{"compound": "Fe2Co3Al", "space_group": "P4/mmm", "system": "(110) surface, 4.0 Å film", "method": "PBE", "largest single-site spin moment (m_max) [μ_B]": 2.775}
{"compound": "rhombohedral InGaO3", "space_group": "R3c, no. 161", "system": "neutral V_Ga, supercell size: 40 atoms, reference: pure elements", "method": "r2SCAN", "E_f [eV]": 9.6}
{"compound": "orthorhombic Pt2GeSi(100)", "space_group": "Pmn21, no. 31", "system": "3.7 Å thick", "method": "optB88-vdW", "electronic DOS in a window of about ±0.2 eV centered on the Fermi energy [states/eV per atom]": 0.471}
{"compound": "monoclinic Si7C", "space_group": "Cm, no. 8", "system": "neutral C_Si (site 6 of 7), calculated in a cell of 32 atoms", "method": "PBEsol", "average displacement of first-nearest-neighbor atoms away from the defect site [Å]": -0.041, "largest displacement of a host atom [Å]": 0.668}
{"compound": "trigonal Al3InN4", "space_group": "P3m1, no. 156", "method": "PET-MAD-S 1.6 (machine-learned potential)", "remark": "doubtful: the cell and its end members may not have kept one structure", "AlN–InN mixing energy (P63mc endmembers as reference) [meV/atom]": 89.56}
{"compound": "monoclinic WMoO4", "space_group": "Cm, no. 8", "method": "PBE", "remark": "doubtful: it includes the strain energy of another functional's geometry", "enthalpy of formation [eV per atom]": -1.9}
{"compound": "trigonal W2Ta(10-10)", "space_group": "P-3m1, no. 164", "system": "15.8 Å thick", "method": "PBEsol", "workfunction [eV]": 4.3}
{"compound": "rhombohedral NaLiTaNbO6", "space_group": "R3, no. 146", "method": "r2SCAN", "average electron effective mass [mₑ]": 1.33}
{"compound": "NaLi2H3", "space_group": "P-3m1", "system": "(10-10) surface, 10.5 Å film", "method": "HSE06@PBE", "calculated energy gap [eV]": 3.0}
{"compound": "tetragonal Na2HgO2(110)", "space_group": "I4/mmm, no. 139", "system": "7.4 Å thick", "method": "PBE", "ionization potential (IP) [eV]": 4.8}
{"compound": "orthorhombic Ag4In7Bi", "space_group": "Amm2, no. 38", "system": "Cd_In (site 2 of 5), 14.3% Cd-doped", "method": "r2SCAN", "change in cell volume per atom [%]": -1.328}
{"compound": "cubic BST50", "space_group": "Fm-3m, no. 225", "method": "PBE", "remark": "doubtful: it includes the strain energy of another functional's geometry", "SrTiO3–BaTiO3 mixing energy (I4/mcm endmembers as reference) [meV/atom]": 6.517}